DFT results

formula & space group & case & method & remark & result \\
\hline
O7Si2Sr2Zn & P-42_1m & - & r2SCAN meta-GGA & - & formation energy -3.0 eV per atom \\
(2-1-12) BaO6SiTe surface & P312 & - & band alignment in G0W0 (on r2SCAN's bands) & about 0.5 eV more on a face of like energy & ionisation energy by G0W0 at the most stable face 8.71 eV; electron affinity by G0W0 at the most stable face 2.20 eV \\
SeTe3Zn4 & P-43m & N interstitial & r2SCAN+rVV10 & - & binding energy of one added N atom -3.16 eV; volume that one added N atom takes up 9.3 Å³; change of the cell's net moment with one N atom added 1 μB \\
O6Sb2U & C2/m & - & a fit to the RPA's screening (on r2SCAN's bands) & - & inverse range of the screening 1.37 Å⁻¹ \\